PBE+D3(BJ) predicts that Pt2SSeTe2 (space group P3m1) has a length of lattice vector a of 3.887 Å, a cell parameter along the c axis of 9.721 Å, a mass per unit volume of 9.877 g/cm3, an average nearest-neighbor distance of 2.576 Å and an average interlayer spacing of 9.721 Å.

GGA-PBE gives Cd3Zn3TeS2Se3 (space group P31m, No. 157) a length of lattice vector a of 7.260 Å and a cell parameter along the c axis of 6.906 Å.

GGA-PBE gives rock-salt ZnO a length of lattice vector a of 4.339 Å, a mass per unit volume of 6.619 g/cm3, an average nearest-neighbor distance of 2.169 Å and an average distance d_avg from Zn to the 6 nearest atoms of 2.169 Å. When ZnO (Fm-3m) is measured, a = 4.275 Å (rocksalt, powder, 298 K, quenched to 1 bar, X-ray diffraction) and the density is 6.91 g/cm³ (rock salt).

GGA-PBEsol gives niobium-site tungsten in C15 NbCr2 (space group Fd-3m, No. 227) (1/8 substitution) a length of lattice vector a of 6.852 Å, a ⟨dNN⟩ (dopant site, 16-fold coordination) of 2.861 Å and a per-atom volume change ΔV/V0 of -0.737 %.

GGA-PBEsol predicts that Cs2TiCl4Br2 (space group Imm2, No. 44) has a length of lattice vector a of 7.314 Å, a lattice parameter b of 10.42 Å, a cell parameter along the c axis of 7.279 Å, a mass per unit volume of 3.685 g/cm3, an average nearest-neighbor distance of 2.667 Å and a separation of the closest pair of atoms of 2.327 Å.

GGA-PBE gives Li2PdIn (space group F-43m, No. 216) a length of lattice vector a of 6.408 Å.

rVV10 predicts that germanium-site aluminum (site 1 of 2) in Ge2SbAuTe5 (space group P3m1, No. 156) (1/8 substitution) has a length of lattice vector a of 4.290 Å, a cell parameter along the c axis of 16.49 Å, a ⟨dNN⟩ (dopant site, 6-fold coordination) of 2.904 Å and a per-atom volume change ΔV/V0 of 0.075 %.

PBE+D3(BJ) gives TaAsBr (space group R3m, No. 160) a length of lattice vector a of 3.444 Å, a cell parameter along the c axis of 18.91 Å, a mass per unit volume of 8.615 g/cm3, an average nearest-neighbor distance of 2.603 Å and an average interlayer spacing of 6.302 Å.

GGA-PBE predicts that Tl2CrMnCl6 (space group P4/mmm, No. 123) has a length of lattice vector a of 5.043 Å and a cell parameter along the c axis of 9.976 Å.

PBE+D3(BJ) gives Sb2Te3 (space group R-3m) a length of lattice vector a of 4.279 Å, a cell parameter along the c axis of 29.70 Å, a mass per unit volume of 6.625 g/cm3, an average nearest-neighbor distance of 3.037 Å and an average interlayer spacing of 9.900 Å. Measurements on it find a = 4.25, c = 30.3 Å (tetradymite, 298 K) and a density of 6.5 g/cm³ (rhombohedral).

PBE+D3(BJ) gives Hf3ZrS5Se3 (space group Cm, No. 8) a length of lattice vector a of 24.45 Å, a lattice parameter b of 3.655 Å and a cell parameter along the c axis of 6.323 Å.

GGA-PBE predicts that platinum-site nickel (next to 8 Fe, 2 Pd and 2 Pt) in Fe4Pt3Pd (space group Cmmm, No. 65) (Ni doping level: 8.33%) has a length of lattice vector a of 5.424 Å, a lattice parameter b of 10.84 Å, a cell parameter along the c axis of 3.758 Å, a ⟨dNN⟩ (dopant site, 12-fold coordination) of 2.651 Å and a per-atom volume change ΔV/V0 of -1.049 %.